DFT results

compound & symmetry & method & result \\
\hline
Sc2SnC & P6_3/mmc & r2SCAN & volume 18.2 Å³ per atom \\
VCo4Ga5 & P4/mmm & r2SCAN & elastic constant (C11) 279 GPa; elastic constant (C12) 85.7 GPa; elastic constant (C13) 123 GPa; elastic constant (C33) 203 GPa; elastic constant (C44) 120 GPa; elastic constant (C66) 92.2 GPa \\
Zn5Ga2Al12 & Immm & r2SCAN & interband ε2 (0.5 eV) 194; interband ε2 (0.75 eV) 81; interband ε2 (1 eV) 42; interband ε2 (1.25 eV) 26; interband ε2 (1.5 eV) 21; interband ε2 (2 eV) 42 \\
NaSr3TaO6 & R-3c & r2SCAN shifted to the HSE06 gap & onset of direct absorption at 1 per μm 5.66 eV; calculated onset above band gap 0.20 eV; onset of direct absorption at 10 per μm 5.83 eV; direct absorption at 589 nm 0.00 per μm; efficiency of an ideal solar cell 0.5 μm thick by direct absorption 0.0 % \\
Ga2Mo3O12 & Pbcn & r2SCAN & energy of formation -2.08 eV per atom \\
Y7Ni2S2 & Imm2 & r2SCAN & nearest neighbours (Y–Ni) 2.76 Å; nearest neighbours (Y–S) 2.88 Å \\
Sr3GeS4 & Pmm2 & r2SCAN+rVV10 & bulk over shear modulus 1.70; longitudinal sound speed 4.94 km/s; transverse sound speed 2.84 km/s; mean sound speed 3.15 km/s; Debye temperature 317 K; minimum lattice thermal conductivity 0.68 W/(m K) \\
Ir2Ga5 & C2/c & r2SCAN & plasma frequency 2.97 eV; rms Fermi velocity 5.98 ×10⁵ m/s; resistivity times mean free path 37.0 ×10⁻¹⁶ Ω m²; lowest plasma frequency 2.06 eV; highest plasma frequency 4.22 eV; resistivity times mean free path along best axis 20.4 ×10⁻¹⁶ Ω m² \\